With r2SCAN+rVV10, we obtain for orthorhombic BaBr$_{2}$(001) with a cubic TbAs(100) overlayer a shortest interatomic distance across the interface of 2.95 Å and an interfacial dipole shift of 0.52 eV.
With r2SCAN+rVV10, we obtain for orthorhombic Ge$_{2}$ON$_{2}$(110) with a tetragonal HfO$_{2}$(100) overlayer a work of separation (WoS) of 2.15 J/m2, a shortest interatomic distance across the interface of 1.78 Å and an interfacial dipole shift of -2.01 eV.
With r2SCAN+rVV10 with HSE06 band edges, we obtain for monoclinic CuAl(11$\bar{2}$) on top of cubic YNiSb(110) (remark: this method failed a lab check: a barrier's change between two metals on one substrate) an electron barrier height of 0.09 eV and a hole barrier height of 0.31 eV.
Calculations on rhombohedral Sb$_{2}$Te$_{3}$(0001) with a tetragonal MoSi$_{2}$(101) overlayer with r2SCAN+rVV10 (remark: this method failed a lab check: work of separation) yield a work of separation (WoS) of 0.81 J/m2.
With r2SCAN+rVV10 with dielectric-dependent hybrid r2SCAN band edges, we obtain for tetragonal MgGeAs$_{2}$(110) on a tetragonal CdSnP$_{2}$(110) substrate (remark: not checked against measurements) a VBM of MgGeAs$_{2}$ relative to CdSnP$_{2}$ of -0.04 eV and a CBM of MgGeAs$_{2}$ relative to CdSnP$_{2}$ of 0.36 eV.
Calculations on amorphous Al$_{0.6}$Be$_{0.4}$O$_{1.3}$ deposited on GaN with r2SCAN with hybrid band edges (remark: a learned potential made the glass) yield a hole barrier height of 1.807 eV.
Calculations on a LaRh$_{2}$ contact to ZnO(0001) with r2SCAN yield a γ$_{int}$ of -2.93 J/m2.
With r2SCAN+rVV10, we obtain for the X2 oxyorthosilicate-structured Y$_{2}$SiO$_{5}$(001)–Ag(111) interface (remark: this method failed a lab check: a work of adhesion's change between two substrates) an interfacial cleavage energy of 0.73 J/m2, a metal–substrate work of adhesion W$_{a}$ (not exceeding 2σ_metal) of 0.73 J/m2 and a θ$_{c}$ of 114 °.